Computed values

Compound	Space group	Method	net magnetic moment μ [Bohr magnetons per atom]
CdPd3Ca2	#166	DFT (r2SCAN)	0.00